First-principles data

Formula	Symmetry	Case	Theory	Result
magnesium carbodiimide	R-3m, no. 166	-	r2SCAN+rVV10	closest approach in energy of the next band to the lowest conduction band in the vicinity of the CBM 3.05 eV; smallest principal value of the conduction-band effective mass tensor 0.78 mₑ; maximum directional electron effective mass 1.07 mₑ; magnitude of the exchange splitting of the conduction band edge 0.00 eV; vertical energy gap from the conduction band edge to the next band up 3.41 eV; minimum VB1–VB2 splitting over states near the VBM 0.00 eV
NdZnSbO	P4/nmm	-	r²SCAN	incompressibility 70 GPa
In2V2O7	Fd-3m	-	r2SCAN+U	D_calc 6.18 g/cm^3; formation energy with respect to competing phases 69 meV/atom
Sc3Ni2In3	P-62m	(21-31) surface, no spin	r²SCAN	surface energy 1.4 J m⁻²
In5IrLa	P4/mmm, no. 123	-	r²SCAN	D_calc 8.87 g/cm^3; formation energy with respect to competing phases -28 meV/atom; cohesion energy 3.83 eV per atom; electronic DOS g(E_F) 0.33 per eV per atom
Ti7Ba16GeSe32	Cm, no. 8	-	HSEsol	volume per atom 30 Å^3/atom
(001) Al5Ni2La surface	Immm, no. 71	spin-paired calculation	r²SCAN	surface energy 1.6 J m⁻²
Al2CaSr5O8F2	Fmm2, no. 42	-	r²SCAN	E_form -3.4 eV per atom